DFT results

TlAlTe2 in I4/mcm, no. 140 by DFT-HSE06 => heat of formation -0.57 eV atom⁻¹